Calculated properties

When a sheet of AgAuCl4 (C2/c) (2 layers) is calculated with rVV10, the electron affinity is 6.3 eV. When the (100) surface of Ge2STe (P21/m) (17.3 Å film) is calculated with TASK, the electron affinity is 3.1 eV. When the (010) surface of SnSiO4 (Cmmm) (12.9 Å film) is calculated with PBEsol+D3(BJ), the electron affinity is 5.7 eV. We ran hybrid DFT (HSE06) on the MoSi₂O₆ (001) surface (C2/c, monoclinic) (slab thickness = 9.7 Å) and found that its electron affinity is 6.7 eV. We ran DFT (r2SCAN) on the (11-20) surface of NiAs-type MgTe (P63/mmc) (12.5 Å film) and found that its electron affinity is 3.8 eV. We ran DFT (r2SCAN) on the (001) surface of roterbärite (CuPdBiSe₃) (slab thickness = 20.0 Å) and found that its electron affinity is 4.5 eV. We ran hybrid DFT (HSE06) on the (110) surface of Al2SiSe (I-42d) (4.0 Å film) and found that its electron affinity is 3.7 eV. We ran DFT-PBEsol on the Sc₂InN₃ (010) surface (Pmmn, orthorhombic) (slab thickness = 4.5 Å) and found that its electron affinity is 2.7 eV. When the ordered ZnSe₀.₂Te₀.₈ (010) surface (Cm, monoclinic) (slab thickness = 4.2 Å) is calculated with DFT (r2SCAN), the electron affinity is 2.8 eV. We ran DFT (r2SCAN) on a 2D form of Hf₂VSnS₈ (P2/m, monoclinic) (2-layer) and found that its electron affinity is 6.3 eV. We ran hybrid DFT (HSE06) on a (110) film of Tl5BiTe4 (about 9 Å thick (on the ordered crystal's own axes), with Ag for the outermost Tl) and found that its electron affinity is 3.7 eV. When the Ga₄BAs₃Sb₂ (112̄0) surface (R3m, rhombohedral) (slab thickness = 6.0 Å) is calculated with DFT (r2SCAN), the electron affinity is 4.8 eV.